Calculated properties

- monoclinic VP₂O₇ (P2₁), point defect Cr_V, 1 of 4 replaced: r2SCAN a-axis lattice constant 4.788 Å, cell parameter along the b axis 7.863 Å, c-axis lattice parameter 6.951 Å, average distance from the impurity site to the 6 nearest atoms 1.952 Å, relative change in volume per atom 0.124 %
- monoclinic Sr₂HfBiO₆ (P2₁/c), (010) slab, film thickness 6.0 Å: r²SCAN+rVV10 surface energy 1.21 J m⁻²
- TaVN (P3m1), (11-20) surface, 4.5 Å film: HSE06 electron work function 3.60 eV
- tetragonal HfTiMoCu (P4mm), neutral point defect Mo_Hf, 32-atom supercell: r²SCAN+SOC density of states within about 0.4 eV of the Fermi energy 0.875 states/eV per atom